Calculated properties

According to hybrid DFT (HSE06), the La-Y-Sn compound La₄YSn₃ (space group I4/mcm, No. 140) (remark: doubtful: it includes the strain energy of another functional's geometry) has an enthalpy of formation of -0.9 eV atom⁻¹.